Computed values

crystal, space group, system, functional, remark, result
B3 aluminium arsenide, -, "carbon substituting for arsenic, charge -1, Td symmetry, local vibrational mode: the 2nd highest of 4, mostly of atoms other than the defect's C, 3-fold degenerate, in a phonon gap", DFT-r2SCAN, -, KE(Al)/KE(mode) for Al at 2.03 Å from defect C (maximum over 4 such atoms) 0.15; fractional contribution to the mode's kinetic energy from the 2nd largest contributor of 4 aluminum atoms 2.03 Å from the defect's carbon 0.14; KE(Al)/KE(mode) for Al at 2.03 Å from defect C (3rd highest ratio of 4 such atoms) 0.14; mode kinetic energy fraction on the 4th largest contributor of the 4 Al neighbours 2.03 Å from the defect's C 0.13
alpha-gallium mononitride, -, "tin substituting for gallium complexed with fluorine at an interstitial site, charge 0, Cs symmetry, local vibrational mode: the 5th highest of 6, in a phonon gap", DFT-r2SCAN, -, "proportion of the vibrational mode's kinetic energy localised on the fluorine of the defect 0.71; modal KE fraction (N neighbour, 2.29 Å from defect F) 0.04; modal KE fraction (N neighbour, 2.30 Å from defect F) 0.04; mode kinetic energy fraction on N at 2.48 Å from the defect F atom (higher value of 2 such neighbors) 0.03; KE(N)/KE(mode) for N at 2.48 Å from defect F (lower ratio of 2 such atoms) 0.03; inclination to the c axis of the motion of the fluorine atom in the defect 88 °"
4H-carborundum, -, "chlorine substituting for carbon complexed with a silicon-on-carbon antisite, 4H polytype, charge +2, Cs symmetry, local vibrational mode: the highest of 2, in a phonon gap", DFT-r2SCAN, -, proportion of the vibrational mode's kinetic energy localised on the silicon of the defect 0.46; squared amplitude of the mode's normalized mass-weighted eigenvector on one Si atom 2.12 Å from the defect's Si 0.14; E_kin(atom)/E_kin(mode) for Si at 2.14 Å from the defect's Si (higher ratio of 2 such atoms) 0.10; E_kin(atom)/E_kin(mode) for Si at 2.14 Å from the defect Si (smaller ratio of 2 such atoms) 0.05; squared amplitude of the mode's normalized mass-weighted eigenvector on one Si atom 2.16 Å from the defect's Si 0.04; inclination to the c axis of the motion of the silicon atom in the defect 64 °
ZB indium monophosphide, -, "interstitial phosphorus, charge -1, C2 symmetry, local vibrational mode: the 4th highest of 4 found about its light atoms, in a phonon gap", DFT-r2SCAN, may depend on the cell's size and k-points, "proportion of the vibrational mode's kinetic energy localised on the phosphorus of the defect 0.31; squared amplitude of the mode's normalized mass-weighted eigenvector on one P atom 2.17 Å from the defect's P 0.30; normalised kinetic energy distribution (KED) weight of the In atom contributing more to the mode out of 2 nearby 0.08; modal KE fraction (In neighbour, 2.44 Å from defect P) 0.07; modal KE fraction (In neighbour, 2.49 Å from defect P) 0.07; modal KE fraction (nearby In, lower value of 2) 0.07"
polar orthorhombic hafnium(IV) oxide, Pca21, "scandium substituting for hafnium complexed with hydrogen at an interstitial site, charge -2, C1 symmetry, local vibrational mode: the 3rd highest of 3", DFT-r2SCAN, -, "proportion of the vibrational mode's kinetic energy localised on the hydrogen of the defect 0.90; modal KE fraction (O neighbour, 2.17 Å from defect H) 0.04; modal KE fraction (O neighbour, 2.29 Å from defect H) 0.03"
zircon (ZrSiO4), -, "aluminum substituting for silicon complexed with nitrogen substituting for oxygen, charge +3, C1 symmetry, local vibrational mode: the only one, mainly a stretch of O-N", DFT-r2SCAN, -, "proportion of the vibrational mode's kinetic energy localised on the nitrogen of the defect 0.54; modal KE fraction (O neighbour, 1.16 Å from defect N) 0.46; inclination to the c axis of the motion of the nitrogen atom in the defect 36 °"
cubic diamond (carbon), -, "substitutional magnesium complexed with hydrogen at an interstitial site, charge -1, Cs symmetry, local vibrational mode: the 4th highest of 4, mostly of atoms other than the defect's H and Mg", DFT-r2SCAN, may depend on the cell's size and k-points, "squared amplitude of the normalised mass-weighted eigenvector on a C atom 2.00 Å from the defect Mg, larger of 2 such values 0.13; mode KE fraction on one C at 2.00 Å from defect Mg (lower of 2 values) 0.12; normalised kinetic energy distribution (KED) weight of the C atom contributing more to the mode out of 2 nearby 0.10; modal KE fraction (nearby C, lower value of 2) 0.10; kinetic energy fraction of the mode localized on a C neighbor at 2.03 Å from the defect Mg 0.06; squared amplitude of the normalised mass-weighted eigenvector on a C atom 1.78 Å from the defect Mg, larger of 2 such values 0.03"
A-lanthanum sesquioxide, -, "nitrogen substituting for oxygen complexed with a lanthanum vacancy defect, charge +4, at a 4-fold site of O, C1 symmetry, local vibrational mode: the 6th highest of 6, mostly of atoms other than the defect's N", DFT-r2SCAN, -, "mode kinetic energy fraction on O at 1.24 Å from the defect N atom (higher value of 2 such neighbors) 0.36; KE(O)/KE(mode) for O at 1.24 Å from defect N (lower ratio of 2 such atoms) 0.34; modal KE fraction (O neighbour, 1.28 Å from defect N) 0.23; proportion of the vibrational mode's kinetic energy localised on the nitrogen of the defect 0.07"